Calculated properties

DFT-PBEsol predicts that cadmium incorporated on the indium sublattice (site 2 of 2) in PdIn (P6/mmm, No. 191) (1 in 18) (remark: doubtful) has a substitution energy of 0.37 eV.
hybrid DFT (HSE06) predicts that lithium incorporated on the copper sublattice (site 1 of 2) in kesterite Cu2ZnSnSe4 (1 in 8) has a substitution energy of -1.59 eV.